Computed values

According to r²SCAN, Ag3Sb on Si(110) has a γ_int of 0.74 J m-2. According to HSE06, tellurium substituted for arsenic or phosphorus at the interface between In₀.₅Ga₀.₅P and the GaAs(001) substrate (1.56×10¹⁴ per cm²) has an E_seg (relative to bulk GaAs) of 0.01 eV, an E_seg (relative to bulk In₀.₅Ga₀.₅P) of 0.00 eV and a partition energy E_part (in In₀.₅Ga₀.₅P − in GaAs) of 0.02 eV. At the r2SCAN+rVV10 with HSE06 band edges level, the ZrSi₂ (010)/Be₂C (111) contact (remark: this method failed a lab check: a barrier's change between two metals on one substrate) shows an n-SBH of 0.93 eV and a p-SBH of 0.98 eV. At the r2SCAN+rVV10 level, Os (0001) on ZrC (001) shows a work of interfacial separation per unit area of 3.34 J m-2, a min(W_sep, 2γ_metal) of 3.34 J m-2, a Young's contact angle of 95 degrees and an interlayer distance at the interface of 1.54 Å. At the r2SCAN+rVV10 level, BaNb₄O₆ (001)/InSe (0001) [P6₃/mmc] (remark: this method failed a lab check: work of separation) shows an interface separation energy of 0.61 J m-2. According to r²SCAN, the W/InAs (110) metal-semiconductor junction has a γ_int of 1.91 J m-2. At the r²SCAN level, the Ta₃Sn/N-terminated diamond (110) metal-semiconductor junction shows a γ_int of 4.88 J m-2. At the r²SCAN level, C49-TiSi2 on CdZnTe2(110) shows a γ_int of 0.91 J m-2. At the r²SCAN level, the NbCrN/ZnO (0001) metal-semiconductor junction shows a γ_int of -2.92 J m-2. According to r2SCAN+rVV10 with HSE06 band edges, P63/mmc Tc(0001) on C2/c Ta2O5(100) (remark: this method failed a lab check: a barrier's change between two metals on one substrate) has an n-SBH of 0.58 eV and a p-SBH of 4.10 eV. At the HSE06 level, Al in place of Si at the interface of C49-TiSi2(131) on Si(111) (1.3×10¹⁴ per cm²) (remark: an idealized interface; the same calculation in r2SCAN failed its lab check) shows an E_seg (from bulk Si) of -1.45 eV, an interface segregation energy relative to bulk C49-TiSi₂ of -0.18 eV, a ΔE_part = E(in C49-TiSi₂) − E(in Si) of -1.27 eV and a ΔφBn, doped minus clean interface of -0.10 eV. At the r2SCAN+rVV10 level, MgSiAs₂ (101)/ZnSe (110) shows an interface separation energy of 0.72 J m-2, a shortest film–substrate distance of 2.36 Å and an interfacial dipole shift of -0.04 eV. According to r2SCAN+rVV10, La₂BiO₂ (101)/tetragonal MoO₂ (100) has a shortest film–substrate distance of 2.02 Å and a V_CPD of -4.39 eV. At the r2SCAN+rVV10 level, P21/c Ag2SiS3(10-1) on R-3m Al4C3(0001) shows an interface separation energy of 0.41 J m-2, a shortest film–substrate distance of 2.31 Å and an interfacial dipole shift of 0.23 eV. At the r2SCAN+rVV10 level, Fm-3m Mg2Ge(111) on P63/m Si3N4(0001) shows an interface separation energy of 2.54 J m-2, a shortest film–substrate distance of 2.16 Å and an interfacial dipole shift of -1.91 eV. At the r2SCAN+rVV10 level, Co(0001) on Mo2C(111) (ζ-Fe2N structure) shows an interlayer distance at the interface of 1.11 Å. According to r²SCAN, a crystalline MoRu/amorphous ZrO₂ gate stack (remark: a learned potential made the glass) has a vacuum work function of the separated metal slab of 4.555 eV and a rigid work of separation of 2.719 J m-2. According to r²SCAN, a Co₃Ba/amorphous ZrO₂ gate stack (remark: a learned potential made the glass) has a vacuum work function of the separated metal slab of 2.398 eV and a rigid work of separation of 2.049 J m-2. According to r2SCAN+rVV10 with HSE06 band edges, InP (110) on NdScO₃ (001) (remark: 4f levels left out) has a VBO (InP relative to NdScO₃) of 2.30 eV and a CBO (InP relative to NdScO₃) of -2.43 eV. At the HSE06 level, interstitial F at the Er₃Si₅(0001)/Si(111) interface (1.3×10¹⁴ per cm²) (remark: a coarse k-mesh; an idealized interface; the same calculation in r2SCAN failed its lab check) shows a ΔφBn, doped minus clean interface of -0.01 eV. At the r2SCAN+rVV10 level, P63/mmc Hf(0001) on Fm-3m HfO2(111) shows a shortest film–substrate distance of 2.10 Å and an interfacial dipole shift of 1.38 eV. According to r2SCAN+rVV10 with HSE06 band edges, CdGeAs₂ (100) on MgMoN₂ (101̄2) has a VBO (CdGeAs₂ relative to MgMoN₂) of -0.18 eV and a CBO (CdGeAs₂ relative to MgMoN₂) of -1.00 eV. At the r2SCAN+rVV10 level, I4/m Ti5Te4(110) on I4/mcm Ta2B(101) shows an interface separation energy of 2.09 J m-2, a shortest film–substrate distance of 2.29 Å and a V_CPD of 0.17 eV. At the r2SCAN+rVV10 level, hexagonal CdSe (101̄0)/Sr₃P₄ (010) shows an interface separation energy of 0.88 J m-2, a shortest film–substrate distance of 2.51 Å and an interfacial dipole shift of 1.22 eV. At the r²SCAN level, interstitial H at the MoSi₂(110)/Si(001) interface (1.12×10¹⁴ per cm²) (remark: an idealized interface; this method failed its lab check) shows a relative energy of an interstitial in bulk silicon (main interface site as zero) of 1.66 eV, an energy on the Si site in the first atomic layer of MoSi₂ relative to the main interface site of -0.02 eV, a relative energy of the interface interstitial (main interface site as zero) of 0.00 eV, a relative energy of the impurity substituting for Si at the interface, referenced to the main interface site of -0.01 eV and an E_rel of an interstitial in the MoSi₂ interior vs. the main interface site of 1.26 eV. According to r2SCAN+rVV10, Co (0001) on Ga-terminated Ti₂GaC (0001) has an interlayer distance at the interface of 2.03 Å. According to r2SCAN+rVV10 with HSE06 band edges, the Zr₃Ge (110)/CaZnF₄ (001) contact (remark: this method failed a lab check: a barrier's change between two metals on one substrate) has an n-SBH of 1.24 eV and a p-SBH of 6.59 eV. At the r2SCAN+rVV10 with HSE06 band edges level, I4/mmm WSi2(001) on P21/c Ba2Bi2O5(011) (remark: this method failed a lab check: a barrier's change between two metals on one substrate) shows an n-SBH of 0.58 eV and a p-SBH of 2.15 eV. According to r2SCAN with hybrid band edges, the amorphous Ba₀.₆Al₀.₄O₀.₇₃N₀.₃₁–GaN interface (remark: a learned potential made the glass; this method failed a lab check: barrier for electrons) has a CBO (Ba₀.₆Al₀.₄O₀.₇₃N₀.₃₁ relative to GaN) of 0.564 eV. According to r2SCAN+rVV10, the HfTe₂–BiOBr monolayer interface has an unrelaxed W_sep of 0.207 J m-2, an equilibrium interlayer distance deq of 3.55 Å, a contact work function of 4.860 eV and a change in vacuum level upon adsorption of the 2D material of -0.031 eV. According to r2SCAN with hybrid band edges, the amorphous Ti₀.₃Hf₀.₇O₂–4H-SiC interface (remark: a learned potential made the glass) has a VBO (4H-SiC relative to Ti0.3Hf0.7O2) of 1.987 eV. At the r2SCAN+rVV10 with HSE06 band edges level, CoAl (110) on baddeleyite-structured ZrO₂ (001) shows an n-SBH of 1.26 eV.